First-principles data

monoclinic hafnium(IV) oxide (P2₁/c), (Al(Hf) + Cuᵢ) complex, charge -1, spin 1/2, about C1 symmetry, nucleus: Hf with 7 O at 2.07 to 2.26 Å and 1 Cu at 2.71 Å, 2.71 Å from the atom with the most spin by r2SCAN on HSE06 geometries (remark: this charge is never the stable one) → site spin magnetisation (Voronoi-cell integration) 0.110 electrons